| Formula | Case | Theory | Remark | Result |
|---|---|---|---|---|
| a-SiC:H (42 at.% H, Si40C44H60) | reaction Si-Si + HCl → Si-Cl + H-Si of one molecule with one Si-Si bond, via the lowest-energy TS located among the bonds studied | r2SCAN+rVV10 | barely checked against measurements; the glass is a bond-switching model; probably about 0.2 eV too low, to judge by coupled cluster on molecules | energy barrier relative to the most stable pre-reaction complex at the bond 0.58 eV |
| gas-phase ion-pair formation e⁻ + RhMeF → RhMe⁺ + F⁻ + e⁻ | - | PBE0-D3(BJ)//ωB97X-D3(BJ) | not checked against measurements | 0 K thermochemical limit for the reaction 8.40 eV |
| single F-for-O substitution in an amorphous oxide with cation composition In:Ga:Zn = 1:1:4 | O site with initial bond lengths O–Zn 1.91, 1.95, 1.96 Å and O–In 2.18 Å, Fermi level at the CBM, chemical potentials from ½F2 and ½O2 | HSE06 | a learned potential made the glass; not checked against measurements; one site in one model | formation energy in charge state +1 -0.94 eV |
| CFCO on Rh(211) | - | optB88-vdW//rev-vdW-DF2 | the same calculation in rev-vdW-DF2 missed its lab check | ΔE_f [H2O(g)/CH4(g)/HF(g)/H2(g) reference] 2.72 eV |
| formation of SiH3SiH2* and HCl* from Si2H6* and Cl* on Si-terminated MoSi2(10-11) (hexagonal phase) | - | optB88-vdW//rev-vdW-DF2 | the same calculation in rev-vdW-DF2 missed its lab check | activation barrier with respect to the separately adsorbed reactants 1.84 eV |
| Ru(0001), with a quarter layer of O in hcp hollows (2×2) | intact adsorbed BF3, coverage 0.99 per nm² | r2SCAN on r2SCAN+rVV10 geometries | - | surface work function in the presence of the adsorbate 6.08 eV |
| planar-constrained layered hexagonal phase of AlN with indium occupying entire c-axis columns at a cation fraction of 8.33% | Al44In4N48 periodic cell, no epitaxial constraint, relaxed lattice | HSE06 on r2SCAN+rVV10 geometries | not checked against measurements | ΔE vs. wurtzite (B4) 288.1 meV per formula unit |
| amorphous InGaZnO4 cooled from the melt at 270 K/ps | Zn atom (bonded to 4 O; 3.64 Å from the defect) at an O vacancy (charge 0; the missing O was bonded to 2 In and 1 Ga; nearest metals Ga at 1.7 Å, In at 2.0 Å, In at 2.5 Å, Zn at 2.9 Å and In at 3.0 Å) | LAK on r2SCAN geometries | such values missed their lab check; a learned potential made the glass | ⁶⁷Zn NMR quadrupolar coupling parameter C_Q 44.3 MHz |